Calculated properties

a-Y2O3, reaction Y-O + HBr → Y-Br + H-O of one molecule with one Y-O bond, at one 2.2 Å bond picked for a low transition state, with the attacked Y bonded to 6 O, and the leaving O to 4 Y at angles of 92°, 113° and 136° to the bond, in the product | r2SCAN+rVV10 (remark: a learned potential made the glass; other bonds change too; the molecule falls apart with no barrier) | distance from the attacked Y to the leaving O: 4.63 Å | distance from the attacked Y to the molecule's Br: 3.00 Å | distance from the molecule's Br to the transferred H: 3.93 Å | distance from the leaving O to the transferred H: 0.98 Å